AlF3 on Al/Rh-terminated RhAl(110) by rev-vdW-DF2 → shortest bond from adsorbate Al to surface Rh 2.44 Å, shortest bond from adsorbate Al to surface Al 2.85 Å, shortest bond from adsorbate F to surface Al 1.91 Å, longest Al-F bond length within the adsorbate 1.82 Å
atomic aluminum adsorbed on rhodium (211) by rev-vdW-DF2 → shortest bond from adsorbate Al to surface Rh 2.48 Å